Computed values

formula & space group & method & remark & result \\
\hline
Co-Ga-Sn compound Co$_2$GaSn & #225 & DFT (r2SCAN) & - & max. atomic moment 0.89 μ_B; magnetic polarization J 0.33 T; magnitude of the spin polarization at the Fermi level 19 %; magnetic energy difference ΔE = E$_{other}$ − E$_{FM}$ (lowest-energy other order) 57 meV per magnetic atom \\
NbFeAl & Cmcm & BEEF-vdW & - & max. atomic moment 1.84 μ_B; magnetic polarization J 0.00 T; magnitude of the spin polarization at the Fermi level 0.00 %; magnetic energy difference ΔE = E$_{other}$ − E$_{FM}$ (lowest-energy other order) -10 meV per magnetic atom \\
Li$_2$V$_3$Si$_3$O$_{10}$ & #15 & r2SCAN+U & the magnetic order is undecided & max. atomic moment 2.26 μ_B; magnetic polarization J 0.18 T; magnetic energy difference ΔE = E$_{other}$ − E$_{FM}$ (lowest-energy other order) -21 meV per magnetic atom \\
calcium magnesium iron oxide (CaMg$_{14}$FeO$_{16}$) & #47 & r2SCAN+U+rVV10 & - & max. atomic moment 3.36 μ_B; magnetic polarization J 0.00 T; magnetic energy difference ΔE = E$_{other}$ − E$_{FM}$ (lowest-energy other order) -32 meV per magnetic atom \\
scandium niobium molybdenum oxide (Sc$_7$NbMo$_{12}$O$_{48}$) & #1 & DFT (r2SCAN) & the magnetic order is undecided & max. atomic moment 0.54 μ_B; magnetic polarization J 0.02 T \\
LiVP$_4$O$_{12}$·6H$_2$O & #15 & r2SCAN+rVV10 & the magnetic order is undecided & max. atomic moment 1.56 μ_B; magnetic polarization J 0.07 T; magnetic energy difference ΔE = E$_{other}$ − E$_{FM}$ (lowest-energy other order) 0.0 meV per magnetic atom \\
magnesium nickel oxide (MgNiO$_2$) & #141 & r2SCAN+U & - & max. atomic moment 1.66 μ_B; magnetic polarization J 0.00 T; magnetic energy difference ΔE = E$_{other}$ − E$_{FM}$ (lowest-energy other order) -86 meV per magnetic atom \\
scandium iron silicide (Sc$_2$FeSi$_2$) & #12 & DFT (r2SCAN) & - & max. atomic moment 1.91 μ_B; magnetic polarization J 0.00 T; magnitude of the spin polarization at the Fermi level 0.00 %; magnetic energy difference ΔE = E$_{other}$ − E$_{FM}$ (lowest-energy other order) -70 meV per magnetic atom \\